hybrid DFT (HSE06) gives the vacancy-hydrogen pair (V_{Si}–H_{i}) in sinoite (N2OSi2) (charge -2, spin 1/2, about C1 symmetry, nucleus: Si with 1 O at 1.63 Å and 3 N at 1.70 to 1.75 Å, 1.7 Å from the atom with the most spin) (remark: the isotropic part lacks core polarization) a principal ²⁹Si hyperfine value (smallest in size) of 18.1 MHz, a principal ²⁹Si hyperfine value (middle in size) of 25.6 MHz and a principal ²⁹Si hyperfine value (largest in size) of 25.8 MHz.

r2SCAN + spin-orbit coupling gives CaPdAl in Pbcm (r2SCAN structure, axes c < a < b) a product ρλ of resistivity and mean free path (constant mean free path, along a) of 44.1 ×10⁻¹⁶ Ω m², a product ρλ of resistivity and mean free path (constant mean free path, along b) of 13.9 ×10⁻¹⁶ Ω m², a product ρλ of resistivity and mean free path (constant mean free path, along c) of 21.2 ×10⁻¹⁶ Ω m² and a product ρλ of resistivity and mean free path (constant mean free path, from the conductivity's mean over directions) of 21.1 ×10⁻¹⁶ Ω m².

r2SCAN+rVV10 predicts that an isolated slab with 6 metal-atom layers built from bulk P21/c HfO2 in the (-111) orientation (unpassivated, 44 Å² cell containing 1 Ba_Hf and 1 oxygen vacancy, dopants in the second cation layer from the surface) (remark: not checked against measurements) has a solution energy (taking up rock-salt BaO and giving off monoclinic HfO2) of 1.746 eV per Ba and a change on doping in the vacuum-level step (face near the dopants minus far face) of -0.62 eV.

optB88-vdW//rev-vdW-DF2 gives CH3C(C)C adsorbed on Rh(111) (remark: the same calculation in rev-vdW-DF2 missed its lab check) a formation energy (against CH4(g) and H2(g)) of 4.28 eV.

PBE0-D3(BJ)/SMD//B3LYP-D4 predicts that Si–O bond cleavage in Si(OSiH3)F2-OSiH3 (SiO2 cluster model) by HF2⁻ and NH4⁺ in aqueous solution (3 additional explicit water molecules, 1 M preassociated etchant, associative pathway) (remark: this method missed its lab check) has a Gibbs energy barrier at 25 °C (largest rise from the reactants or any minimum reached first) of 41.8 kJ/mol and a log10 of the Eyring rate per bond in s⁻¹ (25 °C, 1 mol/L of preassociated etchant) of 5.5.

DFT (r2SCAN) gives a Zn atom (bonded to 4 O at 1.93 to 2.00 Å) in amorphous InGaZnO4 of low density (5.53 g/cm³) (defect-free, quenched sample 7) (remark: such values missed their lab check; a learned potential made the glass; the sign means little, as η is near 1) a quadrupole coupling C_Q of ⁶⁷Zn of -17.4 MHz and a field-gradient asymmetry η of 0.95.

rev-vdW-DF2 predicts that HCN_ad → CN_ad + H_ad on TiSi2(021) (C49 phase, Si termination, axes b > c > a) (remark: not checked against measurements) has a reaction energy (each species adsorbed separately) of 0.36 eV.

PBE0-D3(BJ)//ωB97X-D3(BJ) predicts that the gas-phase ion-pair formation e⁻ + TiCp(NH2)3 → Ti(NH2)3⁺ + Cp⁻ + e⁻ (remark: not checked against measurements) has a thermochemical threshold energy at 0 K of 7.84 eV.

DFT (r2SCAN) gives the germanium-hydrogen pair (Ge_{Si}–H_{i}) in α-quartz O2Si in P3_221 (charge -1, C1 symmetry, local vibrational mode: the highest of 2, mainly a stretch of O-H) (remark: the structure may be metastable in r2SCAN) a share of the mode's kinetic energy (on the defect's H) of 0.94, a share of the mode's kinetic energy (on an O 0.98 Å from the defect's H) of 0.06 and an angle of the motion from the c axis (for the defect's H) of 44 degrees.

DFT (r2SCAN) gives aluminum- and fluorine-doped tetragonal Hf0.5Zr0.5O2 (space group P42/nmc) with Al on 12.5% of the cation sites and F on 6.25% of the anion sites (zero stress, one Hf14Zr14Al4O60F4 special quasirandom structure (SQS)) (remark: not checked against measurements; the tetragonal cell is distorted, and is tetragonal only on average) a shortest edge of the pseudocubic cell of 5.011 Å, a middle edge of the pseudocubic cell of 5.071 Å and a longest edge of the pseudocubic cell of 5.284 Å.

rev-vdW-DF2 predicts that RuO(OH)(ads) → RuO2(ads) + H(ads) on the Ru(10-15) surface has a O-H distance in the transition state (breaking bond) of 1.39 Å, a magnitude of the transition state's imaginary frequency (rigid slab) of 1340 cm-1, a net Bader charge on the adsorbate in the transition state of -0.97 e and a zero-point correction to the forward barrier of -0.20 eV.

transition-state theory on r2SCAN+rVV10 predicts that the reaction Si-H* + Ge2H6 → Si-GeH2(GeH3)* + H2 on hydrogen-passivated Si0.5Ge0.5(100)-(2×1) surface with a single H on every dimer atom (1.22 nm² supercell, gas pressure 10 Pa) (remark: this method missed its lab check on sticking probabilities; one random arrangement of the alloy; with estimated vibrations) has a log10 of the net rate per site in s⁻¹, ignoring competing reactions (150 °C) of -21.6, a log10 of the net rate per site in s⁻¹, ignoring competing reactions (250 °C) of -17.3, a log10 of the net rate per site in s⁻¹, ignoring competing reactions (350 °C) of -14.4 and a log10 of the net rate per site in s⁻¹, ignoring competing reactions (450 °C) of -12.3.